First-principles data

crystal; symmetry; method; formation enthalpy [eV atom⁻¹]
SrMgAuSiGe; C222₁; PET-OMat-S (machine-learned potential); -0.51